When thermal ALD of Al3Ti on Al-terminated Al3Ti(110) from Ti(C6H6)2, then Al(CH3)3 (doses: 10 Pa for 2 s then 100 Pa for 10 s, with 5 s purges) is calculated with a mean-field microkinetic model on r2SCAN+rVV10//rev-vdW-DF2 (worse than guessing on published processes) (remark: this model missed its lab check; the model has no sink for the precursor's carbon, so any that stays limits growth; saturation is unsure, as dense layers rebuild the surface; no growth of Al3Ti, with solid TiC favoured; that may be false, as this functional puts deposition too far uphill), the net Al growth per cycle at 100 °C is 0.00 atoms/nm² and the net Ti growth per cycle at 100 °C is 0.00 atoms/nm².
When thermal ALD of RhAl on Al/Rh-terminated RhAl(110) from [RhCl(CO)2]2, then Al(N(CH3)2)3, then H2 (doses: 10 Pa for 2 s then 100 Pa for 10 s then 100 Pa for 10 s, with 5 s purges) is calculated with a mean-field microkinetic model on RPBE//rev-vdW-DF2 (worse than guessing on published processes) (remark: this model missed its lab check; growth from the precursor alone may be false; the model has no sink for the precursor's carbon, so any that stays limits growth; self-limited growth, off the film's composition), the net Al growth per cycle at 200 °C is 0.00 atoms/nm² and the net Rh growth per cycle at 200 °C is 4.3 atoms/nm².
We ran a mean-field microkinetic model on RPBE//rev-vdW-DF2 (worse than guessing on published processes) on thermal ALD of RuAl on Al-terminated RuAl(100) from Ru(acac)2(CO)2, then Al(CH3)3, then H2 (doses: 10 Pa for 2 s then 100 Pa for 10 s then 100 Pa for 10 s, with 5 s purges, acac: acetylacetonate) (remark: this model missed its lab check; the model has no sink for the precursor's carbon, so any that stays limits growth; saturation is unsure, as dense layers rebuild the surface; no growth of RuAl, with solid Al2O3 favoured; that may be false, as this functional puts deposition too far uphill; the co-reactant alone keeps depositing its own metal; not yet steady) and found that its net Al growth per cycle at 400 °C is 0.086 atoms/nm² and its net Ru growth per cycle at 400 °C is 0.00 atoms/nm².
When AB-type thermal ALD of TiAl (A = TiF₄, B = AlH(CH₃)₂) on the Al-terminated γ-TiAl(110) surface (doses: 10 Pa for 2 s then 100 Pa for 10 s, with 5 s purges) is calculated with a mean-field microkinetic model on rev-vdW-DF2 (worse than guessing on published processes) (remark: this model missed its lab check; some by-products' volatility is assumed; saturation is unsure, as dense layers rebuild the surface; growth, off the film's composition, with solid TiC favoured; the co-reactant alone keeps depositing its own metal; the outcome rests on a by-product's vapour pressure, which is very unsure), the net Al growth per cycle at 300 °C is 19 atoms/nm² and the net Ti growth per cycle at 300 °C is 5.7 atoms/nm².
When thermal ALD of CuAl2 on Al-terminated θ-CuAl2(001) from Cu(P(CH3)3)Cp, then Al(CH3)3, then H2 (doses: 10 Pa for 2 s then 100 Pa for 10 s then 100 Pa for 10 s, with 5 s purges) is calculated with a mean-field microkinetic model on RPBE//rev-vdW-DF2 (worse than guessing on published processes) (remark: this model missed its lab check; the precursor already loosens a ligand as it lands; the model has no sink for the precursor's carbon, so any that stays limits growth; saturation is unsure, as dense layers rebuild the surface; self-limited growth, off the film's composition, with solid C favoured; not yet steady), the net Al growth per cycle at 200 °C is 0.015 atoms/nm² and the net Cu growth per cycle at 200 °C is 0.22 atoms/nm².
We ran a mean-field microkinetic model on r2SCAN+rVV10//rev-vdW-DF2 (worse than guessing on published processes) on thermal ALD of NiAl on Al/Ni-terminated NiAl(110) from Ni(iPr-dad)2, then Al(CH3)3 (doses: 10 Pa for 2 s then 100 Pa for 10 s, with 5 s purges, iPr-dad: 1,4-diisopropyl-1,4-diazabutadiene) (remark: this model missed its lab check; the model has no sink for the precursor's carbon, so any that stays limits growth; no growth of NiAl, with solid AlN favoured; that may be false, as this functional puts deposition too far uphill) and found that its net Al growth per cycle at 400 °C is 0.80 atoms/nm² and its net Ni growth per cycle at 400 °C is 0.00 atoms/nm².
When thermal ALD of IrAl on Al/Ir-terminated IrAl(110) from Ir(Me-amd)(CO)2, then Al(CH3)2Cl, then H2 (doses: 10 Pa for 2 s then 100 Pa for 10 s then 100 Pa for 10 s, with 5 s purges, Me-amd: N,N'-dimethylacetamidinate) is calculated with a mean-field microkinetic model on r2SCAN+rVV10//rev-vdW-DF2 (worse than guessing on published processes) (remark: this model missed its lab check; growth from the precursor alone may be false; the precursor already loosens a ligand as it lands; the model has no sink for the precursor's carbon, so any that stays limits growth; unlimited, CVD-like growth from an endless supply of gas, with solid C favoured), the net Al growth per cycle at 200 °C is 4.3 atoms/nm², the net Ir growth per cycle at 200 °C is 5.6 atoms/nm², the net Al growth per cycle at 300 °C is 310 atoms/nm², the net Ir growth per cycle at 300 °C is 310 atoms/nm², the net Al growth per cycle at 400 °C is 3400 atoms/nm² and the net Ir growth per cycle at 400 °C is 3400 atoms/nm².
When thermal ALD of Al₃Ta on Al-terminated Al₃Ta(110) using TaF₅, Al(CH₃)₃ and H₂ in sequence (doses: 10 Pa for 2 s then 100 Pa for 10 s then 100 Pa for 10 s, with 5 s purges) is calculated with a mean-field microkinetic model on optB88-vdW//rev-vdW-DF2 (worse than guessing on published processes) (remark: this model missed its lab check; saturation is unsure, as dense layers rebuild the surface; no growth of Al3Ta, with solid TaC favoured; that may be false, as this functional puts deposition too far uphill; not yet steady; a gap in growth may be false, as a full layer can jam in the model), the net Al growth per cycle at 200 °C is 0.00 atoms/nm² and the net Ta growth per cycle at 200 °C is 0.11 atoms/nm².
We ran a mean-field microkinetic model on RPBE//rev-vdW-DF2 (worse than guessing on published processes) on thermal ALD of CoAl on Al/Co-terminated CoAl(110) from Co(acac)2, then Al(CH3)2Cl, then H2 (doses: 10 Pa for 2 s then 100 Pa for 10 s then 100 Pa for 10 s, with 5 s purges, acac: acetylacetonate) (remark: this model missed its lab check; the model has no sink for the precursor's carbon, so any that stays limits growth; no growth of CoAl; that may be false, as this functional puts deposition too far uphill; not yet steady) and found that its net Al growth per cycle at 300 °C is 0.00 atoms/nm², its net Co growth per cycle at 300 °C is 0.00 atoms/nm², its net Al growth per cycle at 400 °C is 0.0094 atoms/nm² and its net Co growth per cycle at 400 °C is 0.00 atoms/nm².
When thermal ALD growth of Al₃Sc (Sc(acac)3 → Al(CH₃)₂Cl → H₂) on Al₃Sc(111) with Al/Sc termination (doses: 10 Pa for 2 s then 100 Pa for 10 s then 100 Pa for 10 s, with 5 s purges, acac: acetylacetonate) is calculated with a mean-field microkinetic model on r2SCAN+rVV10//rev-vdW-DF2 (worse than guessing on published processes) (remark: this model missed its lab check; the model has no sink for the precursor's carbon, so any that stays limits growth; saturation is unsure, as dense layers rebuild the surface; the cycles deposit an excess of the co-reactant's metal, with solid C favoured; the co-reactant alone keeps depositing its own metal), the net Al growth per cycle at 300 °C is 2.4 atoms/nm², the net Sc growth per cycle at 300 °C is 0.00 atoms/nm², the net Al growth per cycle at 400 °C is 120 atoms/nm² and the net Sc growth per cycle at 400 °C is 0.051 atoms/nm².